HSE06 on r²SCAN geometries predicts that a Ga atom (bonded to 5 O at 1.82 to 2.03 Å) in amorphous oxide of In and Ga in the atomic ratio 1:5 (no defects, quench #5) (remark: such values missed their lab check; a learned potential made the glass) has a ⁷¹Ga QCC (C_Q) of -12.6 MHz.
LAK on r²SCAN geometries predicts that a Ga atom (bonded to 4 O; 3.74 Å from the defect) at an O vacancy (charge 0; the missing O was bonded to 2 Ga and 1 Zn; nearest metals Ga at 1.5 Å, Ga at 1.6 Å, Zn at 2.2 Å, Zn at 3.6 Å and Zn at 3.6 Å) in amorphous In-Ga-Zn-O (In:Ga:Zn = 1:4:1) (remark: such values missed their lab check; a learned potential made the glass) has a ⁷¹Ga QCC (C_Q) of 21.3 MHz.
r2SCAN gives a Ga atom (bonded to 4 O; to 5 O without the defect; 2.08 Å from the defect) at an O vacancy (charge +2; the missing O was bonded to 2 Ga and 1 Zn; nearest metals Ga at 2.0 Å, Ga at 2.1 Å, Zn at 2.5 Å, Ga at 3.6 Å and Zn at 3.7 Å) in amorphous oxide of Ga and Zn in the atomic ratio 5:1 (remark: such values missed their lab check; a learned potential made the glass; the sign means little, as η is near 1) a ⁷¹Ga QCC (C_Q) of -14.3 MHz and an electric field gradient asymmetry parameter of 0.99.
r2SCAN gives a Ga atom (bonded to 5 O; 3.23 Å from the defect) at an O vacancy with one H 3.0 Å away (charge -1; as H on metal; the missing O was bonded to 3 Ga; the metals nearest to the vacant site are Ga at 1.0 Å, Ga at 1.8 Å, Ga at 2.5 Å, Ga at 3.0 Å and Ga at 3.2 Å) in Ga2O3 in the amorphous state (remark: such values missed their lab check; a learned potential made the glass; metals trap two of the electrons; includes a lasting rearrangement of the glass) a ⁷¹Ga QCC (C_Q) of -12.6 MHz and an electric field gradient asymmetry parameter of 0.54.